Computed values

crystal & space group & functional & result \\
\hline
LiCu2O3 & Immm & DFT-r2SCAN & magnetisation 0.00 T; size of the spin polarisation at Fermi level 0.0 % \\
intermetallic Ti4Nb9 & I4/m, tetragonal & DFT-PBEsol & volume 17.2 Å³/atom \\
cerium tungsten oxide Ce2W9O27 & Pmmm, orthorhombic & DFT-r2SCAN & energy above competing phases 11 meV/atom; states at Fermi level 0.17 per eV per atom \\
intermetallic Y2In3Pb3 & Pmmm, orthorhombic & DFT-r2SCAN & volume 26.7 Å³/atom \\